Simulation summary

At the r²SCAN+rVV10 with HSE06 band edges level, Fdd2 Sr3P4(010) deposited on Fd-3m Si(110) shows a valence-band offset (Sr3P4 minus Si) of -0.431 eV and a conduction-band offset (Sr3P4 minus Si) of -0.0464 eV.